First-principles data

According to RPBE//r2SCAN+rVV10, the reaction OMe* → H2C=O* + H* (ligand's decomposition on a metal; following MeOH → OMe* + H) on clean rhodium (111) surface (in-plane supercell area 0.99 nm²) (remark: not checked against measurements; its electronic state is in doubt; r2SCAN+rVV10's magnetism here may be an artefact) has a reaction energy of 0.04 eV.
At the PBEsol ΔSCF on r2SCAN+rVV10 geometries level, a C atom (in C2H6ClSi; bonded to 3 H and Si; one of 2 alike) of reacted SiMe2Cl2 (split into C2H6ClSi (on Hf and O) and Cl (on Hf)) on hydroxylated monoclinic HfO2(-111), with 2.3 terminal OH and 2.3 bridging OH per nm² (coverage 0.76 per nm²) (remark: its lab check passed, but had no case like this; other products may be lower) shows a core-level C 1s binding energy (from the vacuum level of the adsorbate-free surface, calibrated to one measured line) of 289.23 eV.
According to HSE06 on r2SCAN+rVV10 geometries, zinc and germanium co-doped zinc blende GaN, 12.5 at.% Zn and 12.5 at.% Ge on the cation sublattice (cell and ions relaxed to zero stress, single Ga36Zn6Ge6N48 SQS cell) (remark: not checked against measurements) has a highest filled level relative to the wurtzite phase's (aligned at the anions) of -0.27 eV and a lowest empty level relative to the wurtzite phase's (aligned at the anions) of -0.05 eV.
According to r2SCAN+rVV10, the band of the rock of CH3 bonded to Si (the highest in wavenumber of 3 such; 3 modes per cell) at the reacting site after the step O-H* + SiMe3(NMe2) → O-SiMe3* + HNMe2 on hydroxylated α-Al2O3(1-102) (4.1 terminal OH/nm², 4.1 bridging OH/nm²) (1.2 nm² per periodic cell) (remark: such values missed their lab check in r2SCAN+rVV10; the product may have lower forms) has a harmonic wavenumber of the band's lowest mode of 842 cm-1, a harmonic wavenumber of the band's highest mode of 859 cm-1, a harmonic wavenumber (as seen by a field normal to the surface) of 848 cm-1 and a harmonic wavenumber (as seen by a field parallel to the surface) of 854 cm-1.
According to LAK on r2SCAN geometries, an O atom (bonded to 3 In and 1 Ga; 3.60 Å from the defect) at interstitial H (charge +1; as a hydroxyl; nearest metals Ga at 2.5 Å, In at 2.7 Å, In at 2.9 Å, Zn at 3.1 Å and Ga at 3.1 Å) in amorphous oxide with a metal composition of In:Ga:Zn = 2:3:1 (remark: such values missed their lab check; a learned potential made the glass) has a quadrupole coupling C_Q of ¹⁷O of -3.18 MHz.
At the RPBE level, a single C adatom on Re(0001) (remark: not checked against measurements) shows an adsorption energy from the free atom (negative if bound) of -7.260 eV.
According to r2SCAN+rVV10, the ligand transfer F* + PCl3 → Cl* + PFCl2, which hands Cl to a top Li atom (originally bonded to 5 F) on LiF(100) (1.18 nm² cell) has a zero-point correction to the adsorption energy before reaction of 0 eV.
According to HISS, the H-decorated V_S near the interface between amorphous Al2O3 and monolayer MoS2 (d = 1.5 Å from interface 1 into ML MoS2) (remark: one site in one model; not checked against measurements) has a binding energy (positive if bound) relative to a free H atom (charge 0 before and after) of 2.88 eV, a binding energy (positive if bound) relative to a free H atom (charge -2 before and after) of 2.23 eV, a binding energy (positive if bound) relative to a free H atom (Fermi level at mid-gap of monolayer MoS2) of 2.88 eV and a binding energy (positive if bound) relative to a free H atom (Fermi level at the CBM of monolayer MoS2) of 2.62 eV.